Computed values

PtO(acac)* dissociation to Pt(acac)* + O* on the (111) surface of platinum (acac: acetylacetonate) was studied in r²SCAN+rVV10//rev-vdW-DF2 (remark: this method puts whole depositions too far uphill), where its reaction energy (each species adsorbed separately) equals -0.05 eV. Within r²SCAN on HSE06 geometries, a nearest-neighbor Cu_i–N_O pair in alpha-quartz SiO2 (space group P3221, trigonal) (charge +2, spin 1, about C1 symmetry, nucleus: O with 2 Si at 1.68 Å and 1 Cu at 1.91 Å, 3.75 Å from the atom with the most spin) is found to have a quadrupole coupling eQVzz/h of ¹⁷O of 4.99 MHz and a net spin on the atom (in its Voronoi cell) of 0.042 electrons. An O atom (bonded to 3 In and 1 Zn; 2.43 Å from the defect) at an O vacancy holding one H (charge -1; as H on metal; the missing O was bonded to 3 In and 1 Zn; nearest metals In at 1.7 Å, In at 2.3 Å, In at 2.5 Å, In at 2.5 Å and Zn at 3.5 Å) in a-InZnO (In:Zn = 1:1) was studied in HSE06 on r²SCAN geometries (remark: such values missed their lab check; a learned potential made the glass; it may ionize in a larger cell; metals trap two of the electrons, and in HSE06 such forms are almost never as stable as charge +1), where its quadrupole coupling C_Q of ¹⁷O equals -1.48 MHz. Within LAK with a full core hole on r²SCAN geometries, an O atom (neighbours Ga at 1.80 Å (which has 3 O), Zn at 2.20 Å (5 O), In at 2.22 Å (5 O), In at 2.40 Å (6 O); 2.51 Å from the defect) at an O vacancy (charge +2; the missing O was bonded to 2 In, 1 Ga and 1 Zn; nearest metals Ga at 2.2 Å, In at 2.3 Å, In at 2.6 Å, Zn at 3.7 Å and Zn at 3.7 Å) in amorphous InGaZnO4 of low density (5.53 g/cm³) (remark: such values missed their lab check; a learned potential made the glass; includes a lasting rearrangement of the glass) is found to have a shift of the onset of the O K-edge absorption (relative to the same atom without the defect) of -1.05 eV and a shift of the centroid of the O K-edge absorption (relative to the same atom without the defect) of -0.20 eV. Within r²SCAN+rVV10//rev-vdW-DF2, atomic O adsorbed on Si-terminated C49-TiSi2(021) (axes a < c < b) (remark: the same calculation in rev-vdW-DF2 missed its lab check) is found to have a formation energy (against H2O(g) and H2(g)) of -1.28 eV. Within r²SCAN+rVV10, tetragonal (P4mm) PbTiO3(001) sandwiched between RuO2-terminated SrRuO3(001) electrodes under short-circuit conditions (13 cation planes thick, ending in PbO, cubic perovskite SrRuO3 strained to fit the film, abrupt single-domain model, at the interface that the polarization points toward) (remark: not checked against measurements) is found to have an areal density of contacts from the film's Pb to the electrode's Sr of 6.6 per nm², a shortest length of contacts from the film's Pb to the electrode's Sr of 3.90 Å and a mean length of contacts from the film's Pb to the electrode's Sr of 3.90 Å. Within r²SCAN on PBEsol geometries, W on Rh's site at the 1/2⟨110⟩ 60° dislocation in Rh (space group Fm-3m) (Burgers vector 1/2⟨110⟩, line along ⟨110⟩, glide plane (111), one defect per 8.0 Å of line) (remark: this method missed its lab check in other metals) is found to have a binding energy to the dislocation (positive if they attract) of 0.30 eV. Within r²SCAN+rVV10, single Li adatom on a free-standing pristine 1T-HfSe2 monolayer (remark: this method missed its lab check; may not be converged) is found to have an energy relative to the free atom (at the transition state for passing through) of 0.72 eV and an energy relative to bulk Li (at the transition state for passing through) of 2.34 eV.